First-principles data

Q: What does r2SCAN+rVV10 give for a (0001)-cut slab of B4 (wurtzite, P63mc) ZnO with 7 cationic layers and vacuum on both sides (2×2 cell, 2 pairs of OH⁻ (+ face) and H⁺ (− face), 1 Zn → Ca per 36 Å² cell, dopants mid-film in the middle layers) (remark: not checked against measurements)?
A: The mean change on doping in the bond vectors of cation layer 7, counted from the polarization's positive face is 0.01 Å.

Task: estimate the r2SCAN+rVV10 result for a freestanding (100)-oriented film of rocksalt MgO (Fm-3m, 7 cation layers thick) (3×3 cell, bare, 1 Ca_Mg per 79 Å² cell, dopants in the outermost cation layer) (remark: not checked against measurements).
Answer: average bond-vector change from doping in cation layer 7, counting from the doped side 0.00 Å